Crystal & System & Method & Remark & ΔG°(25 °C) [kJ mol⁻¹] \\
\hline
aqueous conversion of [Co(C2H3O3)(H2O)4]⁺ (octahedral, quartet, ligand bound by 1 alcohol OH and 1 carboxyl O, protonated at coordinated alcohol O) to [Co(C2H3O3)(H2O)5]⁺ (octahedral, quartet, ligand bound by 1 carboxyl O, protonated at alcohol O) & balanced by liquid water; ligand, in any protonation state: glycolate & ωB97M-V/SMD//B3LYP-D4 with no outer waters & not checked against measurements & 2.1 \\
aqueous conversion of [Cu(CH5N)(H2O)5]²⁺ (octahedral, doublet, ligand bound by 1 amine N) to [Cu(CH5N)(H2O)4]²⁺ (square pyramidal, doublet, ligand bound by 1 amine N) & balanced by liquid water; ligand, in any protonation state: methylamine & ωB97M-V/SMD//B3LYP-D4 with no outer waters & not checked against measurements & 4.6 \\
aqueous conversion of [MoO(OH)3(H2O)] (distorted trigonal bipyramidal, doublet) to [MoO(OH)3(H2O)2] (octahedral, doublet) & balanced with H2O(l) & LC-ωPBE-D3(BJ)/SMD//B3LYP-D4 with no outer waters & not checked against measurements & 15.5 \\
aqueous conversion of [Sc(H2PO4)(H2O)5]²⁺ (octahedral, singlet, ligand bound by 1 phosphoryl O, protonated at phosphoryl O ×2) to [Sc(H2PO4)(H2O)6]²⁺ (capped trigonal prismatic, singlet, ligand bound by 1 phosphoryl O, protonated at phosphoryl O ×2) & balanced by liquid water; ligand, in any protonation state: phosphate & r2SCAN-D4/SMD//B3LYP-D4 with no outer waters & not checked against measurements & 5.2 \\